First-principles data

Formula & Symmetry & Case & Theory & Remark & Result & observed \\
\hline
cotunnite-type strontium dichloride & - & - & DFT-PBEsol & - & theoretical density 3.524 g/cm3; mean nearest-neighbour (NN) spacing 2.937 Å; unit cell dimension a 7.460 Å; unit cell dimension b 4.487 Å; cell parameter along the c axis 8.927 Å; average of the 7 shortest interatomic distances from the Sr site 2.970 Å & SrCl2 (fluorite, Fm-3m): density 3.052 g/cm³ (300 K, X-ray density) \\
dinickel germanide & No. 194 & on the lattice of Pd2Ge & DFT-PBEsol & - & mean nearest-neighbour (NN) spacing 2.569 Å; mean first-shell distance at the Ni site 2.777 Å & - \\
CdSiMoO6 & P312 & - & PET-OMat-S+D3(BJ) (machine-learned potential) & - & elastic constant C$_{44}$ 40.86 GPa; ν$_{VRH}$ 0.313; longitudinal sound velocity v$_l$ (polycrystalline) 6.293 km s⁻¹; transverse elastic wave velocity in the polycrystal 3.281 km s⁻¹; Debye temperature from elastic wave velocities 485.8 K & - \\
CdI2-type platinum(IV) selenide & - & at 1 GPa & vdW-DF-cx & without LO-TO splitting & maximum zone-center phonon frequency (no LO-TO splitting) 223 cm^-1 & - \\
SnSi3Ge4 & P-43m & - & MACE-MPA-0 (machine-learned potential) & without LO-TO splitting & maximum zone-center phonon frequency (no LO-TO splitting) 300 cm^-1 & - \\
Sr2HfGeO6 & Fm-3m & - & DFT-PBE & - & atomic volume 12.7 Å3/atom & - \\
intermetallic IrMn & No. 123 & +1.2% biaxial strain in the (001) plane & DFT (LDA) & - & magnetic moment 0.00 Bohr magnetons per atom & - \\
AuAlC$_2$O$_6$ & No. 148 & - & DFT (LDA) & - & formation energy -1.72 eV/atom & - \\
gallium aluminum oxide GaAl$_3$O$_6$ & No. 155 & - & DFT-r2SCAN & doubtful: it includes the strain energy of another functional's geometry & relative energy vs. R3 ordering 7.735 meV per atom & - \\
chalcopyrite MgSiN2 & I-42d & - & DFT-r2SCAN & - & atomic volume 10.6 Å3/atom & - \\
rock-salt AgBr & Fm-3m & -1% biaxial strain in the (111) plane & PW91 & - & theoretical E$_g$ 0.66 eV & unstrained AgBr (rock-salt, Fm-3m): band gap 2.7 eV \\
cadmium lead telluride CdPbTe$_2$ & No. 156 & - & SevenNet-l3i5 (machine-learned potential) & - & atomic volume 42.0 Å3/atom & - \\